Q: What does r²SCAN + Boltzmann transport with a constant mean free path give for CaAu2Ge2 in I4/mmm (r2SCAN structure) (remark: not checked against measurements)?
A: The three-axis-averaged transverse orbital Δρ/ρ(0) at Bℓ = 100 T nm (ℓ the mean free path) is 0.89 %, the three-axis-averaged transverse orbital Δρ/ρ(0) at Bℓ = 1000 T nm (ℓ the mean free path) is 25 %, the ordinary (orbital) longitudinal magnetoresistance averaged over three axes at a field–mean-free-path product of 100 T nm is 0.25 % and the ordinary (orbital) longitudinal magnetoresistance averaged over three axes at a field–mean-free-path product of 1000 T nm is 8.0 %.

Task: estimate the HSE06 + Boltzmann transport with a constant mean free path result for orthorhombic Ti2Sn3 in Cmce, orthorhombic (r2SCAN structure, axes a < c < b) (remark: not checked against measurements).
Answer: three-axis-averaged transverse orbital Δρ/ρ(0) at Bℓ = 100 T nm (ℓ the mean free path) 3.0 %, three-axis-averaged transverse orbital Δρ/ρ(0) at Bℓ = 1000 T nm (ℓ the mean free path) 78 %, ordinary (orbital) longitudinal magnetoresistance averaged over three axes at a field–mean-free-path product of 100 T nm 1.6 % and ordinary (orbital) longitudinal magnetoresistance averaged over three axes at a field–mean-free-path product of 1000 T nm 29 %

Task: estimate the PBEsol + Boltzmann transport with a constant mean free path result for orthorhombic KHg2 in Imma, orthorhombic (r2SCAN structure, axes a < b < c) (remark: not checked against measurements).
Answer: three-axis-averaged transverse orbital Δρ/ρ(0) at Bℓ = 100 T nm (ℓ the mean free path) 1.9 %, three-axis-averaged transverse orbital Δρ/ρ(0) at Bℓ = 1000 T nm (ℓ the mean free path) 44 %, ordinary (orbital) longitudinal magnetoresistance averaged over three axes at a field–mean-free-path product of 100 T nm 1.6 % and ordinary (orbital) longitudinal magnetoresistance averaged over three axes at a field–mean-free-path product of 1000 T nm 26 %

Task: estimate the LAK + Boltzmann transport with a constant mean free path result for Zr5GeSb3 in P63/mcm (r2SCAN structure) (remark: not checked against measurements).
Answer: three-axis-averaged transverse orbital Δρ/ρ(0) at Bℓ = 100 T nm (ℓ the mean free path) 5.0 %, three-axis-averaged transverse orbital Δρ/ρ(0) at Bℓ = 1000 T nm (ℓ the mean free path) 92 %, ordinary (orbital) longitudinal magnetoresistance averaged over three axes at a field–mean-free-path product of 100 T nm 2.7 % and ordinary (orbital) longitudinal magnetoresistance averaged over three axes at a field–mean-free-path product of 1000 T nm 37 %

Task: estimate the HSE06 + Boltzmann transport with a constant mean free path result for B2 TiRh in Pm-3m (r2SCAN structure) (remark: not checked against measurements; the lattice has imaginary phonons at 295 K in one or more functionals).
Answer: three-axis-averaged transverse orbital Δρ/ρ(0) at Bℓ = 100 T nm (ℓ the mean free path) 0.93 %, three-axis-averaged transverse orbital Δρ/ρ(0) at Bℓ = 1000 T nm (ℓ the mean free path) 23 %, ordinary (orbital) longitudinal magnetoresistance averaged over three axes at a field–mean-free-path product of 100 T nm 0.36 % and ordinary (orbital) longitudinal magnetoresistance averaged over three axes at a field–mean-free-path product of 1000 T nm 9.2 %

Q: What does PBEsol + Boltzmann transport with a constant mean free path give for orthorhombic HfRhSi in Pnma, orthorhombic (r2SCAN structure, axes b < a < c) (remark: not checked against measurements)?
A: The three-axis-averaged transverse orbital Δρ/ρ(0) at Bℓ = 100 T nm (ℓ the mean free path) is 1.2 %, the three-axis-averaged transverse orbital Δρ/ρ(0) at Bℓ = 1000 T nm (ℓ the mean free path) is 33 %, the ordinary (orbital) longitudinal magnetoresistance averaged over three axes at a field–mean-free-path product of 100 T nm is 0.62 % and the ordinary (orbital) longitudinal magnetoresistance averaged over three axes at a field–mean-free-path product of 1000 T nm is 15 %.

Q: What does r²SCAN+SOC + Boltzmann transport with a constant mean free path give for Ta5Ni4P4 in I4/m (r2SCAN structure) (remark: not checked against measurements)?
A: The three-axis-averaged transverse orbital Δρ/ρ(0) at Bℓ = 100 T nm (ℓ the mean free path) is 1.8 %, the three-axis-averaged transverse orbital Δρ/ρ(0) at Bℓ = 1000 T nm (ℓ the mean free path) is 56 %, the ordinary (orbital) longitudinal magnetoresistance averaged over three axes at a field–mean-free-path product of 100 T nm is 0.83 % and the ordinary (orbital) longitudinal magnetoresistance averaged over three axes at a field–mean-free-path product of 1000 T nm is 20 %.

Q: What does LAK + Boltzmann transport with a constant mean free path give for Zr2SnC MAX phase in P63/mmc (r2SCAN structure) (remark: not checked against measurements)?
A: The three-axis-averaged transverse orbital Δρ/ρ(0) at Bℓ = 100 T nm (ℓ the mean free path) is 0.68 %, the three-axis-averaged transverse orbital Δρ/ρ(0) at Bℓ = 1000 T nm (ℓ the mean free path) is 24 %, the ordinary (orbital) longitudinal magnetoresistance averaged over three axes at a field–mean-free-path product of 100 T nm is 0.29 % and the ordinary (orbital) longitudinal magnetoresistance averaged over three axes at a field–mean-free-path product of 1000 T nm is 7.0 %.

Task: estimate the PBEsol + Boltzmann transport with a constant mean free path result for Pd3Bi2S2 in I213 (r2SCAN structure) (remark: not checked against measurements).
Answer: three-axis-averaged transverse orbital Δρ/ρ(0) at Bℓ = 100 T nm (ℓ the mean free path) 0.94 %, three-axis-averaged transverse orbital Δρ/ρ(0) at Bℓ = 1000 T nm (ℓ the mean free path) 41 %, ordinary (orbital) longitudinal magnetoresistance averaged over three axes at a field–mean-free-path product of 100 T nm 0.54 % and ordinary (orbital) longitudinal magnetoresistance averaged over three axes at a field–mean-free-path product of 1000 T nm 19 %

Q: What does HSE06 + Boltzmann transport with a constant mean free path give for hcp Ca in P63/mmc, hexagonal (r2SCAN structure) (remark: not checked against measurements)?
A: The three-axis-averaged transverse orbital Δρ/ρ(0) at Bℓ = 100 T nm (ℓ the mean free path) is 3.3 %, the three-axis-averaged transverse orbital Δρ/ρ(0) at Bℓ = 1000 T nm (ℓ the mean free path) is 78 %, the ordinary (orbital) longitudinal magnetoresistance averaged over three axes at a field–mean-free-path product of 100 T nm is 1.7 % and the ordinary (orbital) longitudinal magnetoresistance averaged over three axes at a field–mean-free-path product of 1000 T nm is 35 %.

Task: estimate the LAK + Boltzmann transport with a constant mean free path result for tetragonal Hf2Ni2Sn in P42/mnm, tetragonal (r2SCAN structure) (remark: not checked against measurements).
Answer: three-axis-averaged transverse orbital Δρ/ρ(0) at Bℓ = 100 T nm (ℓ the mean free path) 2.1 %, three-axis-averaged transverse orbital Δρ/ρ(0) at Bℓ = 1000 T nm (ℓ the mean free path) 62 %, ordinary (orbital) longitudinal magnetoresistance averaged over three axes at a field–mean-free-path product of 100 T nm 0.73 % and ordinary (orbital) longitudinal magnetoresistance averaged over three axes at a field–mean-free-path product of 1000 T nm 17 %

Task: estimate the r²SCAN + Boltzmann transport with a constant mean free path result for hexagonal HfMo2 in P63/mmc, hexagonal (r2SCAN structure) (remark: not checked against measurements).
Answer: three-axis-averaged transverse orbital Δρ/ρ(0) at Bℓ = 100 T nm (ℓ the mean free path) 2.0 %, three-axis-averaged transverse orbital Δρ/ρ(0) at Bℓ = 1000 T nm (ℓ the mean free path) 45 %, ordinary (orbital) longitudinal magnetoresistance averaged over three axes at a field–mean-free-path product of 100 T nm 0.61 % and ordinary (orbital) longitudinal magnetoresistance averaged over three axes at a field–mean-free-path product of 1000 T nm 7.3 %

Q: What does r²SCAN+SOC + Boltzmann transport with a constant mean free path give for tetragonal NbTe4 in P4/mcc, tetragonal (r2SCAN structure) (remark: not checked against measurements; without dispersion, so weakly bound layers or chains may lie too far apart)?
A: The three-axis-averaged transverse orbital Δρ/ρ(0) at Bℓ = 100 T nm (ℓ the mean free path) is 1.2 %, the three-axis-averaged transverse orbital Δρ/ρ(0) at Bℓ = 1000 T nm (ℓ the mean free path) is 37 %, the ordinary (orbital) longitudinal magnetoresistance averaged over three axes at a field–mean-free-path product of 100 T nm is 0.69 % and the ordinary (orbital) longitudinal magnetoresistance averaged over three axes at a field–mean-free-path product of 1000 T nm is 23 %.

Task: estimate the r²SCAN + Boltzmann transport with a constant mean free path result for cubic Cd3In in Pm-3m, cubic (r2SCAN structure) (remark: not checked against measurements; the lattice has imaginary phonons at 295 K in one or more functionals).
Answer: three-axis-averaged transverse orbital Δρ/ρ(0) at Bℓ = 100 T nm (ℓ the mean free path) 2.4 %, three-axis-averaged transverse orbital Δρ/ρ(0) at Bℓ = 1000 T nm (ℓ the mean free path) 52 %, ordinary (orbital) longitudinal magnetoresistance averaged over three axes at a field–mean-free-path product of 100 T nm 2.0 % and ordinary (orbital) longitudinal magnetoresistance averaged over three axes at a field–mean-free-path product of 1000 T nm 35 %

Task: estimate the PBEsol + Boltzmann transport with a constant mean free path result for orthorhombic ZrCoP in Pnma, orthorhombic (r2SCAN structure, axes b < a < c) (remark: not checked against measurements).
Answer: three-axis-averaged transverse orbital Δρ/ρ(0) at Bℓ = 100 T nm (ℓ the mean free path) 2.9 %, three-axis-averaged transverse orbital Δρ/ρ(0) at Bℓ = 1000 T nm (ℓ the mean free path) 120 %, ordinary (orbital) longitudinal magnetoresistance averaged over three axes at a field–mean-free-path product of 100 T nm 0.65 % and ordinary (orbital) longitudinal magnetoresistance averaged over three axes at a field–mean-free-path product of 1000 T nm 12 %

Task: estimate the r²SCAN+SOC + Boltzmann transport with a constant mean free path result for Li2BaMg2Si2 in R-3m (r2SCAN structure) (remark: not checked against measurements; its Fermi surface is small, so slight doping could change this greatly; it has a gap, or nearly one, in some functional, so may be no metal).
Answer: three-axis-averaged transverse orbital Δρ/ρ(0) at Bℓ = 100 T nm (ℓ the mean free path) 4.5 %, three-axis-averaged transverse orbital Δρ/ρ(0) at Bℓ = 1000 T nm (ℓ the mean free path) 210 %, ordinary (orbital) longitudinal magnetoresistance averaged over three axes at a field–mean-free-path product of 100 T nm 1.5 % and ordinary (orbital) longitudinal magnetoresistance averaged over three axes at a field–mean-free-path product of 1000 T nm 28 %

Q: What does r²SCAN + Boltzmann transport with a constant mean free path give for tetragonal Rh2MoO6 in P42/mnm, tetragonal (r2SCAN structure) (remark: not checked against measurements; it has a gap, or nearly one, in some functional, so may be no metal)?
A: The three-axis-averaged transverse orbital Δρ/ρ(0) at Bℓ = 100 T nm (ℓ the mean free path) is 0.77 %, the three-axis-averaged transverse orbital Δρ/ρ(0) at Bℓ = 1000 T nm (ℓ the mean free path) is 46 %, the ordinary (orbital) longitudinal magnetoresistance averaged over three axes at a field–mean-free-path product of 100 T nm is 0.13 % and the ordinary (orbital) longitudinal magnetoresistance averaged over three axes at a field–mean-free-path product of 1000 T nm is 4.8 %.

Task: estimate the HSE06 + Boltzmann transport with a constant mean free path result for hexagonal Li2Pt in P6/mmm, hexagonal (r2SCAN structure) (remark: not checked against measurements; the lattice has imaginary phonons at 295 K in one or more functionals).
Answer: three-axis-averaged transverse orbital Δρ/ρ(0) at Bℓ = 100 T nm (ℓ the mean free path) 0.34 %, three-axis-averaged transverse orbital Δρ/ρ(0) at Bℓ = 1000 T nm (ℓ the mean free path) 17 %, ordinary (orbital) longitudinal magnetoresistance averaged over three axes at a field–mean-free-path product of 100 T nm 0.14 % and ordinary (orbital) longitudinal magnetoresistance averaged over three axes at a field–mean-free-path product of 1000 T nm 7.2 %

Q: What does PBEsol + Boltzmann transport with a constant mean free path give for hexagonal LaRhSn in P-62m, hexagonal (r2SCAN structure) (remark: not checked against measurements)?
A: The three-axis-averaged transverse orbital Δρ/ρ(0) at Bℓ = 100 T nm (ℓ the mean free path) is 2.7 %, the three-axis-averaged transverse orbital Δρ/ρ(0) at Bℓ = 1000 T nm (ℓ the mean free path) is 62 %, the ordinary (orbital) longitudinal magnetoresistance averaged over three axes at a field–mean-free-path product of 100 T nm is 1.5 % and the ordinary (orbital) longitudinal magnetoresistance averaged over three axes at a field–mean-free-path product of 1000 T nm is 30 %.

Q: What does PBEsol + Boltzmann transport with a constant mean free path give for rhombohedral SrCu4As2 in R-3m, rhombohedral (r2SCAN structure) (remark: not checked against measurements)?
A: The three-axis-averaged transverse orbital Δρ/ρ(0) at Bℓ = 100 T nm (ℓ the mean free path) is 1.3 %, the three-axis-averaged transverse orbital Δρ/ρ(0) at Bℓ = 1000 T nm (ℓ the mean free path) is 39 %, the ordinary (orbital) longitudinal magnetoresistance averaged over three axes at a field–mean-free-path product of 100 T nm is 0.58 % and the ordinary (orbital) longitudinal magnetoresistance averaged over three axes at a field–mean-free-path product of 1000 T nm is 19 %.

Q: What does r²SCAN+SOC + Boltzmann transport with a constant mean free path give for rhombohedral ScRh3Si7 in R-3c, rhombohedral (r2SCAN structure) (remark: not checked against measurements)?
A: The three-axis-averaged transverse orbital Δρ/ρ(0) at Bℓ = 100 T nm (ℓ the mean free path) is 1.2 %, the three-axis-averaged transverse orbital Δρ/ρ(0) at Bℓ = 1000 T nm (ℓ the mean free path) is 63 %, the ordinary (orbital) longitudinal magnetoresistance averaged over three axes at a field–mean-free-path product of 100 T nm is 0.54 % and the ordinary (orbital) longitudinal magnetoresistance averaged over three axes at a field–mean-free-path product of 1000 T nm is 17 %.

Task: estimate the r²SCAN+SOC + Boltzmann transport with a constant mean free path result for LuCoGe2 in Cmcm (r2SCAN structure, axes a < c < b) (remark: not checked against measurements).
Answer: three-axis-averaged transverse orbital Δρ/ρ(0) at Bℓ = 100 T nm (ℓ the mean free path) 1.3 %, three-axis-averaged transverse orbital Δρ/ρ(0) at Bℓ = 1000 T nm (ℓ the mean free path) 38 %, ordinary (orbital) longitudinal magnetoresistance averaged over three axes at a field–mean-free-path product of 100 T nm 0.62 % and ordinary (orbital) longitudinal magnetoresistance averaged over three axes at a field–mean-free-path product of 1000 T nm 16 %

Q: What does PBEsol + Boltzmann transport with a constant mean free path give for NiSi2 in Fm-3m (r2SCAN structure) (remark: not checked against measurements)?
A: The three-axis-averaged transverse orbital Δρ/ρ(0) at Bℓ = 100 T nm (ℓ the mean free path) is 1.0 %, the three-axis-averaged transverse orbital Δρ/ρ(0) at Bℓ = 1000 T nm (ℓ the mean free path) is 33 %, the ordinary (orbital) longitudinal magnetoresistance averaged over three axes at a field–mean-free-path product of 100 T nm is 0.74 % and the ordinary (orbital) longitudinal magnetoresistance averaged over three axes at a field–mean-free-path product of 1000 T nm is 14 %.

Q: What does HSE06 + Boltzmann transport with a constant mean free path give for Heusler ScNi2Sn in Fm-3m (r2SCAN structure) (remark: not checked against measurements)?
A: The three-axis-averaged transverse orbital Δρ/ρ(0) at Bℓ = 100 T nm (ℓ the mean free path) is 0.91 %, the three-axis-averaged transverse orbital Δρ/ρ(0) at Bℓ = 1000 T nm (ℓ the mean free path) is 29 %, the ordinary (orbital) longitudinal magnetoresistance averaged over three axes at a field–mean-free-path product of 100 T nm is 0.62 % and the ordinary (orbital) longitudinal magnetoresistance averaged over three axes at a field–mean-free-path product of 1000 T nm is 19 %.